Computed values

When Sn4CuAuCo2(10-10) surface (P-3m1, #164) (10.5 Å thick film) is calculated with HISS, the electron work function is 4.50 eV.

When the (100) surface of Sc5AsTe5 (C2/m) (12.0 Å film) is calculated with r2SCAN meta-GGA, the average nearest-neighbor distance is 2.776 angstrom, the vertical distance between the film's topmost and bottommost nuclei is 10.65 angstrom and the shortest nearest-neighbor distance is 2.608 angstrom.

We ran HSE06 hybrid DFT on Ni2Fe3Mn (P4mm, #99) and found that its density of states within about 0.4 eV of the Fermi energy is 0.366 states/eV per atom, its DOS spin polarization near E_F is -38.31 % and its maximum spin magnetic moment on a single atom is 3.736 μ_B.

We ran r2SCAN meta-GGA on ScAgSe2 (P-421m) and found that its volume per atom is 22.0 A^3/atom.

We ran SevenNet-0 (machine-learned potential) on a Ga dopant on an Al site (site 3 of 3) in Al5InSc6 (C2/m, #12) (1 out of 10) and found that its substitution energy E_sub is -0.34 eV.

We ran r2SCAN meta-GGA on a Bi dopant on a Ge site in Fe2ThGe2 (I4/mmm, #139) (1 out of 10) and found that its lattice constant a is 4.145 angstrom, its cell length c is 9.903 angstrom, its ⟨d_NN⟩ (dopant site, 4-fold coordination) is 2.529 angstrom and its relative change in mean atomic volume is 2.973 %.

We ran r2SCAN meta-GGA on a neutral W-on-Ta antisite (site 1 of 2) in TaWMoP3 (Pmm2) (48-atom cell, from the pure elements) and found that its formation enthalpy is 1.23 eV.

When InRh2Ba (P63/mmc, #194) is calculated with PET-OMat-S (machine-learned potential), the shear modulus (VRH average) is 21.07 GPa, the aggregate Young's modulus Y (VRH) is 56.42 GPa, the elastic stiffness coefficient c11 is 143.9 GPa, the elastic stiffness coefficient c12 is 75.40 GPa, the elastic stiffness coefficient c13 is 17.35 GPa and the elastic stiffness coefficient c33 is 72.74 GPa.

We ran HISS+SOC on IrRuLa4(100) surface (Cmmm, #65) (9.4 Å thick film) and found that its computed E_gap is 0.00 eV.

Measurements on Se (amorphous) find a longitudinal speed of sound of 1.84 km/s (290 K) and a transverse speed of sound of 0.96 km/s (290 K). Measurements on Se (phase not stated) find a Debye temperature of 150 K (low-temperature value). When Se (selenium) (Pm-3m, #221) is calculated with PET-MAD-S 1.6 (machine-learned potential), the polycrystalline longitudinal sound velocity is 4.061 km/s, the transverse elastic wave velocity in the polycrystal is 1.737 km/s and the Debye temperature derived from elastic moduli is 207.5 K.

When CoV5 (Cmmm, #65) is calculated with HSE06 hybrid DFT, the density of states within about 0.2 eV of the Fermi energy is 0.579 states/eV per atom.

We ran DFT-LDA on a neutral In vacancy (site 1 of 5) in In5GaP4Sb2 (Cm) (36-atom cell, from the pure elements) (remark: doubtful: it includes the strain energy of another functional's geometry) and found that its formation enthalpy is 2.20 eV.

When Nb3Mo13 (Amm2) is calculated with r2SCAN meta-GGA, the density of states within about 0.4 eV of the Fermi energy is 0.518 states/eV per atom.

We ran r2SCAN meta-GGA on Ho2CN2O2 (P-3m1) and found that its maximum spin magnetic moment on a single atom is 3.930 μ_B.

We ran vdW-DF-cx on a Bi dopant on a Ca site in Ca2SrAs2 (P-3m1, #164) (1 out of 12) (remark: doubtful: the moment doesn't fit the electron count, so bands are partly filled on this k-mesh) and found that its computed widest gap in the density of states around E_F is 0.608 eV and its computed energy separation between the highest filled and lowest empty states is 0.000 eV.

We ran PBEsol+DMFT on Pd2Co8Fe3 (C2/m, #12) and found that its max. long-lived d moment (PM state) is 2.367 μ_B and its maximum instantaneous local moment of a d shell is 2.663 μ_B.

We ran PET-OMat-S (machine-learned potential) on a neutral Sb antisite on the In site in Al3InAs2Sb2 (Cmm2, #35) (supercell size: 32 atoms, reference: pure elements) and found that its formation enthalpy is 1.32 eV.

When a neutral vacancy on the Cl sublattice (site 1 of 2) in KCaCl3 (potassium calcium chloride) (Cmcm, #63) (supercell size: 30 atoms, reference: pure elements) is calculated with HSE06 hybrid DFT (remark: doubtful: it includes the strain energy of another functional's geometry), the formation enthalpy is 4.64 eV.

We ran vdW-DF3-opt1 on SnIn5Au3(100) surface (Imm2, #44) (9.2 Å thick film) and found that its electron work function is 4.44 eV.

When a (110)-oriented film of ordered Cd0.5Zn0.5S (~10 Å slab cut parallel to the {21-30} planes of the hexagonal parent structure) is calculated with HSE06 hybrid DFT, the IP is 6.56 eV.

When Tl2Te3 (C2/c) is calculated with r2SCAN meta-GGA, the shortest nearest-neighbor distance is 2.830 angstrom.

We ran PET-OMAD-S+D3(BJ) (machine-learned potential) on HgTeCl (P-1) (remark: without LO-TO splitting) and found that its highest Γ-point phonon frequency is 234 cm⁻¹.

We ran r2SCAN+D3(BJ)-ATM on a neutral vacancy on the Ag sublattice (site 1 of 2) in SnAg2AsSe4 (P1, #1) (32-atom supercell) (remark: doubtful: the cells may differ in a second way, such as a distortion that only some of them made, so their differences needn't come from the stated change) and found that its density of states within about 0.4 eV of the Fermi energy is 0.274 states/eV per atom.

We ran PET-OMat-S (machine-learned potential) on ThTlAuSeS2 (Cmcm) and found that its formation energy is -1.10 eV/atom.

When Ni3Co3Fe(0001) surface (P63/m, #176) (10.0 Å thick film) is calculated with r2SCAN meta-GGA (remark: doubtful), the density of states within about 0.2 eV of the Fermi energy is 0.573 states/eV per atom and the DOS spin polarization near E_F is -64.13 %.

When Cu2Ti(10-10) surface (P63/mmc, #194) (8.3 Å thick film) is calculated with r2SCAN meta-GGA, the total magnetic moment per atom is 0.54 μ_B/atom.

When Ga3Cu2NiZrSc2 (Amm2, #38) is calculated with DFT-LDA, the density of states within about 0.4 eV of the Fermi energy is 0.555 states/eV per atom.

We ran r2SCAN meta-GGA on an I dopant on a Cl site in SnCs2Cl4Br2 (I4/mmm, #139) (1 out of 16) and found that its substitution energy E_sub is 0.97 eV.

We ran DFT (PBEsol) on a neutral vacancy on the As sublattice (site 1 of 4) in Al7GaAs4Sb4 (R3m, #160) (48-atom supercell) (remark: doubtful: the moment doesn't fit the electron count, so bands are partly filled on this k-mesh) and found that its total spin moment per cell is 1.126 μ_B and its maximum spin magnetic moment on a single atom is 0.107 μ_B.

We ran r2SCAN meta-GGA on a neutral vacancy on the Cl sublattice in TlKCl2 (P4/mmm, #123) (32-atom supercell) and found that its average outward breathing displacement of the defect's nearest neighbours is 0.053 angstrom and its max. displacement of host atoms is 0.147 angstrom.

When a (110)-oriented film of CoNbTi2 (roughly 8 angstroms thick, using the ordered phase's crystallographic axes) is calculated with DFT (PBEsol), the lattice constant a is 4.245 angstrom, the length of lattice vector b is 6.525 angstrom, the average nearest-neighbor distance is 2.515 angstrom and the distance between the outermost atomic planes is 6.412 angstrom.

When VMgN2(11-20) surface (R-3m, #166) (7.2 Å thick film) is calculated with PBEsol+DMFT, the max. long-lived d moment (PM state) is 0.782 μ_B, the maximum instantaneous local moment of a d shell is 1.766 μ_B and the mass enhancement m*/m is 1.879.